Simulation summary

4H-silicon carbide (space group P6_3mc, hexagonal), point defect Au_Si, 4H polytype, charge 0, spin 3/2, on the hexagonal site of Si, about C3v symmetry, nucleus: Si with 4 C at 1.85 to 1.89 Å, 3.11 Å from the atom with the most spin, mean of 6 alike by DD-PBE0 on HSE06 geometries => net spin on the atom (in its Voronoi cell) 0.019 electrons
monoclinic hafnia, (Lu_Hf–Y_Hf) defect complex, charge -1, spin 1/2, about C1 symmetry, nucleus: Hf with 7 O at 2.04 to 2.26 Å, 3.91 Å from the atom with the most spin by r²SCAN on HSE06 geometries (remark: this charge is never the stable one) => net spin on the atom (in its Voronoi cell) -0.001 electrons